Cu1 Na1 Te3 Zr1 [Pnma, #62], bismuth incorporated on the tellurium sublattice (next to 2 Na and 3 Zr), site fraction 1/24
functional: r²SCAN
a-axis lattice constant: 14.79 angstrom
length of lattice vector b: 4.084 angstrom
unit-cell parameter c: 11.05 angstrom
average bond length at the dopant site (5 nearest neighbors): 3.084 angstrom
change in average atomic volume: 0.094 %

Rh3 Ti4 [R$\bar{3}$, #148]
functional: optB88-vdW
DOS within ~0.4 eV of E$_{F}$: 1.106 states/eV per atom